DFT results

Q: What does r2SCAN meta-GGA give for full-Heusler Fe$_{2}$MnGe?
A: The shear modulus is 63 GPa and the Young's modulus is 163 GPa.

Task: estimate the r²SCAN+U result for KMn$_{3}$O$_{6}$ (C2/c).
Answer: shear modulus 32 GPa and Young's modulus 82 GPa